Computed values

According to DFT-PBE, CoNi3Si8 (space group #65) (+1% biaxial strain parallel to (001)) has a density of states within about 0.4 eV of the Fermi level of 0.201 states/eV per atom.

At the DFT-r2SCAN level, Ta2AsP (space group P-6m2) (P-6m2 order with 25% unlike pairs) shows a density of states within about 0.4 eV of the Fermi level of 0.166 states/eV per atom.

At the DFT-PBEsol level, Li13Sn5 (space group P-3m1) (+1.6% uniaxial strain along [1-100], other dimensions held) shows a density of states within about 0.4 eV of the Fermi level of 0.189 states/eV per atom, an energy relative to the unstrained cell of 1.099 meV/atom and a uniaxial stress, positive in tension of 1.225 GPa.

According to PBE+D3(BJ), Mg10TlAl (space group C2) (on the lattice of Mg10TlIn) has a density of states within about 0.4 eV of the Fermi level of 0.360 states/eV per atom.

According to GFN1-xTB (tight binding), TaWMo2S8 (space group Pmm2) (-1.6% uniaxial strain along [001]) has a density of states within about 0.4 eV of the Fermi level of 0.308 states/eV per atom, an energy relative to the unstrained cell of 2.308 meV/atom and a uniaxial stress, positive in tension of -2.687 GPa.

According to DFT-PBE, germanium selenide (space group #72) (2 GPa) has a density of states within about 0.4 eV of the Fermi level of 0.220 states/eV per atom and an enthalpy relative to the rocksalt structure of 103.8 meV/atom.

According to DFT-PBE, W3VGeSi7 (space group I4mm) has a density of states within about 0.4 eV of the Fermi level of 0.259 states/eV per atom.

At the DFT-PBEsol level, Lu2CoIn3 (space group #194) (opposite spins on successive (0001) layers) shows a density of states within about 0.4 eV of the Fermi level of 0.686 states/eV per atom, a largest spin moment on one atom of 0.000 μB and an energy relative to the ferromagnetic start of 0.66 meV per Co atom.

According to LAK, TiSn3S4Te4 (space group C2/m) (+5.4% shear strain between [100] and [010]) has a density of states within about 0.4 eV of the Fermi level of 0.320 states/eV per atom.

According to rev-vdW-DF2, GaB5N5As (space group P3m1) (on the lattice of GaB5N5P) has a density of states within about 0.4 eV of the Fermi level of 0.279 states/eV per atom.

According to DFT (LDA), vaesite (nickel disulfide) (-1% biaxial strain parallel to (001)) has a density of states within about 0.4 eV of the Fermi level of 0.679 states/eV per atom, an energy relative to the unstrained cell of 1.655 meV/atom and a mean in-plane stress, positive in tension of -2.002 GPa.

According to LAK, Ga3Al3N5As (space group Cm) (-1% biaxial strain in the (010) plane) has a density of states within about 0.4 eV of the Fermi level of 0.021 states/eV per atom.

According to DFT-r2SCAN, cobalt aluminide (space group #194) (spin-polarized, FM) has a density of states within about 0.4 eV of the Fermi level of 0.662 states/eV per atom, a spin polarisation near the Fermi level of -54.33 % and a largest spin moment on one atom of 0.970 μB.

According to DFT-PBE, RhPtPb4 (space group #67) (uniaxially strained by -1% along [100]) (remark: doubtful) has a density of states within about 0.4 eV of the Fermi level of 0.524 states/eV per atom.

At the DFT-PBE level, Ni3C (space group Pnma) shows a density of states within about 0.4 eV of the Fermi level of 0.593 states/eV per atom.

At the RPBE level, TaSiC2 (space group P3m1) (P3m1 order with 12% unlike pairs) shows a density of states within about 0.4 eV of the Fermi level of 0.220 states/eV per atom.

According to DFT-PBE, NaMg14Nb (space group #187) (+1.5% biaxial strain parallel to (11-20)) has a density of states within about 0.4 eV of the Fermi level of 0.543 states/eV per atom.

At the TPSS level, HfMoTi2O8 (space group C222) (remark: doubtful: the average over energy may be far from the value at the Fermi level itself, and can even change the other way) shows a density of states within about 0.4 eV of the Fermi level of 0.336 states/eV per atom and a spin polarisation near the Fermi level of 80.32 %.

According to GFN1-xTB (tight binding), NbWMo2S8 (space group #25) has a density of states within about 0.4 eV of the Fermi level of 0.368 states/eV per atom, a shear modulus (Hill average) of 24.68 GPa, a Young's modulus (Hill average) of 64.36 GPa and a Poisson's ratio (Hill average) of 0.304.

According to DFT-r2SCAN, Ge11C (space group #156) has a density of states within about 0.4 eV of the Fermi level of 0.068 states/eV per atom.

According to DFT-PBEsol, ZrNi6Si6 (space group #191) has a density of states within about 0.4 eV of the Fermi level of 0.565 states/eV per atom.

At the DFT-PBEsol level, Nb3CS2 (space group #164) (6 GPa) shows a density of states within about 0.4 eV of the Fermi level of 0.680 states/eV per atom.

At the DFT-PBE level, ZrCo6Ge6 (space group P6/mmm) shows a density of states within about 0.4 eV of the Fermi level of 0.713 states/eV per atom.

According to DFT-PBEsol, HfZr2NbO8 (space group #21) (remark: doubtful) has a density of states within about 0.4 eV of the Fermi level of 0.329 states/eV per atom.

According to DFT (LDA), Ti5TaO10 (space group #38) has a density of states within about 0.4 eV of the Fermi level of 0.486 states/eV per atom.

At the DFT-PBEsol level, SrCo2O3 (space group #65) (spin-unpolarized) shows a density of states within about 0.4 eV of the Fermi level of 1.047 states/eV per atom.

According to DFT-PBE, Ru3NiSi8 (space group #47) has a density of states within about 0.4 eV of the Fermi level of 0.416 states/eV per atom.

According to PBE+D3, BiAsPI (space group #156) (2 GPa) has a density of states within about 0.4 eV of the Fermi level of 0.375 states/eV per atom.

At the DFT-PBEsol level, Na2Nb3S6Te (space group #189) shows a density of states within about 0.4 eV of the Fermi level of 0.340 states/eV per atom.

At the rev-vdW-DF2 level, AlPN2 (space group #156) (cell parameters taken from AlBN2) shows a density of states within about 0.4 eV of the Fermi level of 0.185 states/eV per atom.

According to DFT-r2SCAN, ordered Sn1.5Ge3.5C (space group #8) (remark: doubtful) has a density of states within about 0.4 eV of the Fermi level of 0.123 states/eV per atom.

According to DFT-PBEsol, CaCo2Zn9 (space group #191) (-1.2% biaxial strain parallel to (0001)) (remark: doubtful: the average over energy may be far from the value at the Fermi level itself, and can even change the other way) has a density of states within about 0.4 eV of the Fermi level of 0.528 states/eV per atom.